DFT results

formula; space group; functional; net magnetization [Bohr magnetons per atom]
Mn2Ir; I41/amd; r2SCAN meta-GGA; 0.00